Calculated properties

Calculations on the reaction Ga(CF3COO)* + CF3COOH(g) → Ga(CF3COO)2* + H* (on O) at a top Ga atom (originally bonded to 3 O) on adsorbate-free β-Ga$_2$O$_3$(010) (surface unit cell of 1.37 nm²) with RPBE//r²SCAN+rVV10 (remark: not checked against measurements; a state may be metastable; the surface is metastable, as it has a lower form) yield a reaction energy of the ligand's uptake of -1.57 eV.

With rev-vdW-DF2, we obtain for adsorbed CF$_2$ on Rh(111) a net Bader charge on the adsorbate of -0.32 e, a work function change on adsorption (one adsorbate per 1.01 nm²) of 0.20 eV and a highest harmonic wavenumber of the adsorbate of 991 cm-1.

With rev-vdW-DF2//r²SCAN+rVV10, we obtain for the reaction O-SiH2(NEt2)* + H → O-SiH2(NEtCHMe)* + H2 (hydrogen abstraction by a radical; following O-H* + SiH2(NEt2)2 → O-SiH2(NEt2)* + HNEt2; the grafted Si is bonded to one O of the surface) on α-cristobalite SiO2(101) with 4.9 single silanols per nm² (1.63 nm² cell) (remark: not checked against measurements) a reaction energy (from the separated reactants to the separated products) of -0.58 eV, a reaction energy (from the separated reactants to the adsorbed products, before desorption) of -0.64 eV and a desorption energy of the gaseous product of 0.05 eV.

Calculations on the gas-phase dissociative ionization e⁻ + SnF2(OH) → SnF2 + OH⁺ + 2 e⁻ with PBE0-D3(BJ)//ωB97X-D3(BJ) (remark: not checked against measurements) yield a thermochemical threshold energy at 0 K of 14.54 eV.

Calculations on interstitial O at the Σ7 (321)[-111] symmetric tilt grain boundary in bcc W (GB area per O atom 0.38 nm², pulled perpendicular to the GB at 0 K with Poisson contraction suppressed, GBs spaced 13 Å apart in a 60-site bicrystal of minimum transverse size 5.5 Å) with r²SCAN (remark: not checked against measurements) yield a change in the ideal tensile strength from the clean boundary's of -13.9 %.

With r²SCAN+rVV10, we obtain for polar orthorhombic (Pca21) ZrO2 with Sc on 6.25% of the cation sites and compensating vacancies on 1.56% of the O sites ((111) film at 0% biaxial strain, one quasi-random Zr30Sc2O63 cell) (remark: not checked against measurements) a mean static permittivity (at fixed strain) of 24.9, a static permittivity normal to the film (at fixed strain) of 24.5, a mean optical permittivity of 5.00, a static permittivity along the long axis a (at fixed strain) of 21.1, a static permittivity along b (at fixed strain) of 26.0 and a static permittivity along the polar axis c (at fixed strain) of 27.5.

With r²SCAN+rVV10, we obtain for the removal of one surface atom as Cu(g) on F-covered Cu(110) at a coverage of 16.7 F atoms/nm², starting from the clean surface (surface unit cell of 0.72 nm²) (remark: not checked against measurements; a rebuilt layer, which a real surface needn't reach; an upper bound) a removal energy (at the easiest site found, with any ligands taken from the surface) of 4.42 eV.

Calculations on Mn$_\text{Ti}$ in dititanium nitride (Ti$_2$N) in P4$_2$/mnm, no. 136 with PBEsol on r²SCAN geometries yield a magnetic moment of Mn of 1.68 μB.

With transition-state theory on r²SCAN+rVV10, we obtain for the reaction Si-C + H2 → Si-H + H-C of one molecule with one Si-C bond in a-SiC:H with 42 at.% H (modeled as Si$_{40}$C$_{44}$H$_{60}$) (single typical site, bond length 1.88 Å, first shell of target Si: 4 C, of leaving C: 2 H and 2 Si, angles to the bond at C: 107°, 108°, 111°) (remark: not checked against measurements; the glass is a bond-switching model; other bonds change too; may be several orders of magnitude too high; no tunnelling or back reaction) a log10 of the rate constant in s⁻¹ (once the molecule is beside the bond, 25 °C) of -38.1 and a log10 of the rate per bond in s⁻¹ (in equilibrium with the gas at 1 bar, 25 °C) of -40.5.

With PW6B95-D3(BJ)//ωB97X-D3(BJ), we obtain for the gas-phase ligand exchange Ti(N(CH3)2)4 + SiH2Cl2 → Ti(N(CH3)2)3Cl + SiH2ClN(CH3)2 (remark: not checked against measurements) a reaction enthalpy at 298 K of -88.6 kJ/mol.

Calculations on a neutral Al atom on Ga's site in adsorbate-free c(4×4)β GaAs(001) (surface cell area 1.28 nm²) with r²SCAN+rVV10 yield a mean length of the Al atom's bonds to the host (in the third atomic layer) of 2.49 Å, a mean length of the Al atom's bonds to the host (in the fifth atomic layer) of 2.46 Å, a mean length of the Al atom's bonds to the host (in the seventh atomic layer) of 2.46 Å and a mean length of the Al atom's bonds to the host (in the ninth atomic layer) of 2.45 Å.

With ωB97M-V//ωB97X-D3(BJ), we obtain for the gas-phase dissociation c-C4F7⁺ → c-C4F6⁺ + F (parent molecule: heptafluorocyclobutyl radical) (remark: not checked against measurements) a dissociation energy at 0 K of 3.17 eV.

Calculations on V_O in a-In-Ga-Zn-O (In:Ga:Zn = 1:3:6) (N = 154 atoms, sample 2) with DD-PBE0 + transition-state theory with r²SCAN prefactors (remark: a learned potential made the glass; not checked against measurements; corrected for the glass's own relaxation) yield a log10 of the defect's diffusivity in cm²/s (at 100 °C, Fermi level at the conduction band minimum, with trapping at charge 0) of -32.1, a log10 of the defect's diffusivity in cm²/s (at 200 °C, Fermi level at the conduction band minimum, with trapping at charge 0) of -25.2, a log10 of the defect's diffusivity in cm²/s (at 300 °C, Fermi level at the conduction band minimum, with trapping at charge 0) of -20.7 and a log10 of the defect's diffusivity in cm²/s (at 400 °C, Fermi level at the conduction band minimum, with trapping at charge 0) of -17.5.

Calculations on a stack of two identically oriented 1H-MoS$_2$ monolayers with no lateral offset (out-of-plane pressure of 1 GPa, stacking labeled bottom to top, anions in uppercase) with optB86b-vdW (remark: not checked against measurements; sensitive to the choice of valence shells) yield an energy (enthalpy) relative to AbA BcB stacking of 100.89 meV per unit cell and an interlayer spacing between the facing atomic planes of 3.508 Å.

Calculations on the gas-phase reaction Ge(NMe2)2(OiPr)2 → Ge(NMe2)2(OiPr) + OiPr with PBE0-D3(BJ) (remark: not checked against measurements) yield a bond dissociation enthalpy at 298 K of 366.8 kJ/mol and a reaction entropy at 298 K and 1 bar of 214 J/(mol K).

Calculations on the formation of CH3CH(CH3)CH3* and RuF4* from Ru(CH3CH(CH2)CH3)F4* and H* on the Al termination of RuAl(100) with rev-vdW-DF2 (remark: the saddle is only one stage's, and another may be higher; a much lower path may exist; DFT didn't follow the whole path) yield a Ru-C distance in the transition state (breaking bond) of 2.25 Å, a C-H distance in the transition state (forming bond) of 1.53 Å, a magnitude of the transition state's imaginary frequency (rigid slab) of 454 cm-1, a net Bader charge on the adsorbate in the transition state of -2.51 e and a zero-point correction to the forward barrier of 0.03 eV.